Computed values

monoclinic Br1 Pd1 Sr2 (P21/m, no. 11) | r²SCAN+rVV10 | shortest Pd–Pd distance: 2.87 angstrom | nearest-neighbour Sr–Pd distance: 3.07 angstrom | nearest-neighbour Sr–Br distance: 3.32 angstrom
Mn4Rh8Ga3Ge (R-3m) | r²SCAN | nearest-neighbour Mn–Rh distance: 2.57 angstrom | nearest-neighbour Rh–Ge distance: 2.57 angstrom | nearest-neighbour Rh–Ga distance: 2.60 angstrom
monoclinic Ag8 Ga3 In2 (P2/m, no. 10) | r²SCAN | nearest-neighbour Ag–Ga distance: 2.67 angstrom | shortest Ag–Ag distance: 2.83 angstrom | nearest-neighbour Ag–In distance: 2.84 angstrom
monoclinic Ni5 Pd7 (C2/m, no. 12) | r²SCAN | nearest-neighbour Ni–Pd distance: 2.54 angstrom
tetragonal Al2 Fe5 Si1 (I4/mmm, no. 139) | r²SCAN | shortest Fe–Fe distance: 2.44 angstrom | nearest-neighbour Fe–Si distance: 2.44 angstrom | nearest-neighbour Fe–Al distance: 2.54 angstrom
cubic Ag3 Ga1 In8 (Pm-3m, no. 221) | r²SCAN | nearest-neighbour Ag–In distance: 2.87 angstrom | nearest-neighbour In–Ga distance: 2.89 angstrom
orthorhombic Cs2 F4 O1 Te1 (Cmcm, no. 63) | r²SCAN | nearest-neighbour Te–O distance: 1.80 angstrom | nearest-neighbour Te–F distance: 2.08 angstrom | nearest-neighbour Cs–F distance: 2.94 angstrom
orthorhombic Gd3 Ni2 Rh2 Si4 (Immm, no. 71) | r²SCAN | nearest-neighbour Ni–Si distance: 2.29 angstrom | nearest-neighbour Rh–Si distance: 2.39 angstrom | nearest-neighbour Gd–Si distance: 2.97 angstrom | nearest-neighbour Gd–Ni distance: 3.05 angstrom
Ba3Cu2O4Cl2 (Pmma) | r²SCAN+U | nearest-neighbour Cu–O distance: 1.99 angstrom | nearest-neighbour Cu–Cl distance: 2.59 angstrom | nearest-neighbour Ba–O distance: 2.65 angstrom | nearest-neighbour Ba–Cl distance: 3.17 angstrom
Na3Cr2PaTe6 (C2/m) | r²SCAN+rVV10 | nearest-neighbour Cr–Te distance: 2.86 angstrom | nearest-neighbour Pa–Te distance: 3.03 angstrom | nearest-neighbour Na–Te distance: 3.10 angstrom
orthorhombic Ag2 Cl1 F2 (Fddd, no. 70) | r²SCAN | nearest-neighbour Ag–F distance: 2.22 angstrom | nearest-neighbour Ag–Cl distance: 2.48 angstrom
monoclinic Cs1 Fe1 Se3 V1 (P21/m, no. 11) | r²SCAN | nearest-neighbour Fe–Se distance: 2.38 angstrom | nearest-neighbour V–Se distance: 2.57 angstrom | nearest-neighbour Cs–Se distance: 3.52 angstrom
tetragonal Cu1 Ge2 Ru1 Y1 (I-4m2, no. 119) | r²SCAN | nearest-neighbour Cu–Ge distance: 2.44 angstrom | nearest-neighbour Ru–Ge distance: 2.44 angstrom | nearest-neighbour Y–Ge distance: 3.13 angstrom
orthorhombic Au1 Zn2 Zr1 (Cmcm, no. 63) | r²SCAN | shortest Zn–Zn distance: 2.68 angstrom | nearest-neighbour Au–Zn distance: 2.71 angstrom | nearest-neighbour Zr–Au distance: 2.85 angstrom
ZnSiO3 (Ibam) | r²SCAN | nearest-neighbour Si–O distance: 1.62 angstrom | nearest-neighbour Zn–O distance: 1.95 angstrom
PdAs (P63/mmc) | r²SCAN | nearest-neighbour Pd–As distance: 2.60 angstrom
hexagonal Nb2 Ru1 Zn3 (P63/mmc, no. 194) | r²SCAN | shortest Zn–Zn distance: 2.43 angstrom | nearest-neighbour Ru–Zn distance: 2.57 angstrom | nearest-neighbour Nb–Ru distance: 2.89 angstrom
Bi12CoO20 sillenite | r²SCAN+U | nearest-neighbour Co–O distance: 1.80 angstrom | nearest-neighbour Bi–O distance: 2.08 angstrom
NaTlCd2O4 (I4/mmm) | r²SCAN | nearest-neighbour Tl–O distance: 2.21 angstrom | nearest-neighbour Cd–O distance: 2.33 angstrom | nearest-neighbour Na–O distance: 2.37 angstrom
NpSn3 (Pm-3m) | r²SCAN | nearest-neighbour Np–Sn distance: 3.31 angstrom
tetragonal As1 Li1 N1 Pa1 (P4/nmm, no. 129) | r²SCAN | nearest-neighbour Pa–N distance: 2.28 angstrom | nearest-neighbour Li–As distance: 2.57 angstrom
cubic Hf1 Mn4 Sc1 (F-43m, no. 216) | r²SCAN | shortest Mn–Mn distance: 2.57 angstrom | nearest-neighbour Hf–Mn distance: 3.01 angstrom | nearest-neighbour Sc–Mn distance: 3.01 angstrom
monoclinic C2H8Li2N8O8 (C2/c, no. 15) | r²SCAN+rVV10 | nearest-neighbour O–H distance: 0.97 angstrom | nearest-neighbour O–N distance: 1.25 angstrom | shortest N–N distance: 1.28 angstrom | nearest-neighbour C–N distance: 1.34 angstrom | nearest-neighbour Li–O distance: 2.02 angstrom
hexagonal Ba3 N3 Ru1 (P63/m, no. 176) | r²SCAN | nearest-neighbour Ru–N distance: 1.84 angstrom | nearest-neighbour Ba–N distance: 2.83 angstrom
trigonal Ag1 Au2 Ba1 Zn2 (P-3m1, no. 164) | r²SCAN | nearest-neighbour Au–Zn distance: 2.62 angstrom | nearest-neighbour Ag–Zn distance: 2.87 angstrom | nearest-neighbour Ba–Au distance: 3.45 angstrom
tetragonal La1 Pd1 Si3 (I4mm, no. 107) | r²SCAN | nearest-neighbour Pd–Si distance: 2.44 angstrom | nearest-neighbour La–Si distance: 3.18 angstrom
Pd3Cd2In2 (R-3m) | r²SCAN | nearest-neighbour Pd–In distance: 2.69 angstrom | nearest-neighbour Pd–Cd distance: 2.78 angstrom
rhombohedral Al2 Ga1 O6 V1 (R3, no. 146) | r²SCAN+U | nearest-neighbour Al–O distance: 1.85 angstrom | nearest-neighbour Ga–O distance: 1.93 angstrom | nearest-neighbour V–O distance: 1.97 angstrom
Ba6SbSe2I3 (C2/m) | r²SCAN+rVV10 | nearest-neighbour Ba–Se distance: 3.27 angstrom | nearest-neighbour Ba–Sb distance: 3.35 angstrom | nearest-neighbour Ba–I distance: 3.54 angstrom
monoclinic C14H13IN2O5 (Cc, no. 9) | r²SCAN+rVV10 | nearest-neighbour C–H distance: 1.08 angstrom | nearest-neighbour C–O distance: 1.22 angstrom | nearest-neighbour C–N distance: 1.33 angstrom | shortest N–N distance: 1.34 angstrom | shortest C–C distance: 1.39 angstrom | nearest-neighbour C–I distance: 2.06 angstrom
hexagonal Fr1 Ir1 O3 (P63/mmc, no. 194) | r²SCAN | nearest-neighbour Ir–O distance: 1.97 angstrom | nearest-neighbour Fr–O distance: 3.29 angstrom
rhombohedral Ac1 I1 Pd1 (R-3m, no. 166) | r²SCAN+rVV10 | shortest Pd–Pd distance: 2.69 angstrom | nearest-neighbour Pd–Ac distance: 3.11 angstrom | nearest-neighbour Ac–I distance: 3.44 angstrom